DFT results

compound, symmetry, case, functional, result
Pt2Ge, P31m, -, optB88-vdW, density of states within about 0.4 eV of the Fermi energy 0.247 states/eV per atom
Ta3Cd2, I4/mmm, -, LAK, density of states within about 0.4 eV of the Fermi energy 0.514 states/eV per atom
CaCu7O12, Im-3, -, DFT-PBEsol, density of states within about 0.4 eV of the Fermi energy 0.567 states/eV per atom
TiNbSi, P31m, "Mg atom occupying a Ti lattice site (Mg_Ti), 1 in 9", DFT-PBEsol, density of states within about 0.4 eV of the Fermi energy 0.580 states/eV per atom
Mg8Rh2Au, P-1, -, DFT-r2SCAN, density of states within about 0.4 eV of the Fermi energy 0.337 states/eV per atom
Hf5TiC2N4, P-3m1, -, HSEsol, density of states within about 0.4 eV of the Fermi energy 0.185 states/eV per atom
La4B2O2N3, Cm, -, DFT-PBEsol, density of states within about 0.4 eV of the Fermi energy 0.291 states/eV per atom; enthalpy of mixing ΔH_mix from the C2/m end members La4B2N5 and La4B2O5 -28.93 meV/atom
YPtSn, P31m, -, DFT-r2SCAN, density of states within about 0.4 eV of the Fermi energy 0.326 states/eV per atom
Al4Zr2C5, C2/m, "Se atom occupying a C lattice site (Se_C) (next to 6 Zr), 1 in 15", HISS, density of states within about 0.4 eV of the Fermi energy 0.089 states/eV per atom
Ca5Au2Sn, Fmmm, "neutral Sn vacancy, 32-atom cell", DFT-r2SCAN, density of states within about 0.4 eV of the Fermi energy 0.628 states/eV per atom
La6SbBiAs4, C2, -, DFT-PBEsol, density of states within about 0.4 eV of the Fermi energy 0.226 states/eV per atom; enthalpy of mixing ΔH_mix from the C2/m end members La6SbBi5 and La6SbAs5 16.18 meV/atom
Ta5VCN5, P3m1, -, OFR2, density of states within about 0.4 eV of the Fermi energy 0.300 states/eV per atom
AgCu4Sn, F-43m, -, LAK, density of states within about 0.4 eV of the Fermi energy 0.362 states/eV per atom
Ga7AlN6P2, Cm, "neutral Al antisite on the Ga site (Al_Ga) (site 6 of 7), 32-atom cell", DFT-PBEsol, density of states within about 0.4 eV of the Fermi energy 0.034 states/eV per atom
Sc15Mo3N16F2, C2, middle pair, DFT-HSE06, density of states within about 0.4 eV of the Fermi energy 0.206 states/eV per atom
AgGaAl5, P4/mmm, "Hg atom occupying a Ga lattice site (Hg_Ga), 1 in 4", PBEsol+D3(BJ), density of states within about 0.4 eV of the Fermi energy 0.393 states/eV per atom